Calculated properties

r2SCAN+rVV10 run on HCrO2 (Cc, no. 9), neutral O vacancy defect (Vac_O) (site 1 of 2), 32-atom cell finished: cell spin magnetic moment = 0.000 Bohr magnetons, maximum local spin moment = 2.515 Bohr magnetons
r2SCAN+rVV10 run on Cd2Zn5Te7 (R3m, no. 160) finished: calculated maximum bandgap in the neighbourhood of the Fermi energy = 1.337 eV, calculated HOMO-LUMO energy gap ΔEHL = 1.337 eV
HSE12s run on Y3ScIn4 (P4/mmm, no. 123), (1 1 0) facet, 10.3 Å film finished: density of states within about 0.2 eV of the Fermi energy = 0.650 states/eV per atom
r2SCAN run on hcp Al (P63/mmc), Nb substituting for Al, 5.56% Nb finished: unit cell dimension a = 2.807 Å, unit cell dimension c = 4.683 Å, mean distance between the dopant and its 12 nearest neighbours = 2.805 Å, lattice volume change on a per-atom basis = 0.025 %
r2SCAN run on NbMn2S6, O atom occupying a S lattice site (O_S) (next to 1 Mn and 2 Nb) in a sheet, 1 in 18 (remark: doubtful) finished: cell spin magnetic moment = 15.01 Bohr magnetons
r2SCAN run on VCr5 (Cmmm, no. 65) finished: volume per atom = 11.6 Å^3/atom
SG4 run on AgAuIn4 (I422, no. 97) (remark: doubtful) finished: density of states within about 0.4 eV of the Fermi energy = 0.339 states/eV per atom
PBEsol+DMFT run on NaSr2RuO6 (P2_1/c, no. 14) finished: largest long-lived d-shell local moment in the paramagnetic state = 0.603 Bohr magnetons, maximum equal-time d-shell moment = 1.767 Bohr magnetons
HSE06 run on Zr5NbC6 (C2/m), (010) surface, 4.9 Å film finished: calculated Eg = 0.00 eV
HSE06 run on monoclinic La2SiO5, vanadium atom occupying a Si lattice site, 1 in 4 finished: unit cell dimension a = 9.359 Å, b = 7.681 Å, unit cell dimension c = 6.988 Å, mean distance between the dopant and its 4 nearest neighbours = 1.770 Å, lattice volume change on a per-atom basis = 1.240 %
HSEsol run on Ir3Rh (P6_3/mmc, no. 194), (0001) facet, 4.4 Å film finished: density of states within about 0.2 eV of the Fermi energy = 0.771 states/eV per atom
r2SCAN-L run on Ru2Al3 (I4/mmm, no. 139), Ni atom occupying an Al lattice site (Ni_Al) (next to 9 Al and 5 Ru), 1 in 27 (remark: doubtful: it includes the strain energy of another functional's geometry) finished: ΔE_sub = 1.58 eV
PBEsol run on SrMg2Ti2O7 (Imm2), neutral Sr interstitial, 24-atom cell, from the pure elements (remark: doubtful) finished: defect formation energy = 3.57 eV
PBEsol run on Ti4As3 (I-43d, no. 220), Ga atom occupying an As lattice site (Ga_As), 1 in 12 finished: ΔE_sub = 0.99 eV
r2SCAN run on Pd3AuSn6 (R-3m, no. 166), (11-20) facet, 4.4 Å film finished: average distance from each atom to its closest neighbor = 2.695 Å, z_max − z_min of the slab's atomic positions = 2.406 Å, smallest interatomic separation = 2.653 Å
HSE06 run on CuCdAlTe3 (Cm, no. 8), (0 1 0) facet, 8.7 Å film finished: average distance from each atom to its closest neighbor = 2.609 Å, z_max − z_min of the slab's atomic positions = 7.153 Å, smallest interatomic separation = 2.541 Å
HSE06 run on La3BiO (R-3m, no. 166), S atom occupying an O lattice site (S_O), 1 in 9 finished: ΔE_sub = 2.09 eV
PBEsol run on Mg2Y3CrS8 (R-3m, no. 166), As atom occupying a S lattice site (As_S) (next to 1 Mg and 3 Y), 1 in 16 (remark: doubtful: the moment doesn't fit the electron count, so bands are partly filled on this k-mesh) finished: cell spin magnetic moment = 5.222 Bohr magnetons, maximum local spin moment = 2.805 Bohr magnetons
r2SCAN+rVV10 run on Ag2Cu3NiSn2 (Pmm2, no. 25), neutral Ni-on-Cu antisite defect (Ni_Cu) (next to 4 Ag, 4 Cu and 4 Sn), 32-atom cell finished: density of states within about 0.4 eV of the Fermi energy = 0.360 states/eV per atom
r2SCANh run on Mg3Cd3Se2Te4 (P3m1, no. 156), In atom occupying a Cd lattice site (In_Cd) (site 1 of 3), 1 in 9 (remark: doubtful) finished: cell spin magnetic moment = 0.500 Bohr magnetons, maximum local spin moment = 0.129 Bohr magnetons
PBE0 run on Sr2Sc2O5 (C2/m, no. 12), neutral O self-interstitial (O_i), 36-atom cell finished: calculated maximum bandgap in the neighbourhood of the Fermi energy = 6.249 eV, calculated HOMO-LUMO energy gap ΔEHL = 6.249 eV
r2SCAN run on UNi3Pt2 (Imm2, no. 44) finished: volume per atom = 14.7 Å^3/atom
r2SCAN run on TiNb2C2 (C2/c, no. 15) finished: calculated Eg = 0.00 eV
r2SCAN+SOC run on YCu2Al3 (P6/mmm) finished: density of states within about 0.4 eV of the Fermi energy = 0.252 states/eV per atom
MS-B86bl run on Na2LiRhH6 (Fm-3m), (110) surface, 7.6 Å film (remark: doubtful: it includes the strain energy of another functional's geometry) finished: surface formation energy = 0.49 J m⁻²
r2SCAN run on NiPdPt6Ge4 (Pm, no. 6) finished: polycrystalline transverse sound velocity = 1.290 km s⁻¹, Debye temperature ΘD from the average sound velocity = 175.8 K
vdW-DF3-opt2 run on Sc4IrPt2Zn (R-3m), neutral Zn vacancy, 32-atom cell, from the pure elements (remark: doubtful: it includes the strain energy of another functional's geometry) finished: defect formation energy = 0.71 eV
r2SCAN+rVV10 run on Ti4InBiN2 (P-6m2), O substituting for N, 1 in 8 finished: ΔE_sub = -1.04 eV
LDA run on Pd3Ge4 (R-3m, no. 166), (11-20) facet, 9.8 Å film finished: calculated Eg = 0.00 eV
PBEsol run on LiFeHfTiO6 (R3, no. 146) finished: net magnetization = 0.50 Bohr magnetons per atom
HSE06 run on InGa6As4Sb3 (P1, no. 1), neutral As vacancy defect (Vac_As) (site 1 of 4), 28-atom cell, from the pure elements (remark: doubtful: it includes the strain energy of another functional's geometry) finished: defect formation energy = 3.48 eV
r2SCAN+SOC run on HfZr3P4 (P3m1), neutral P vacancy (site 3 of 4), 32-atom cell finished: density of states within about 0.4 eV of the Fermi energy = 0.396 states/eV per atom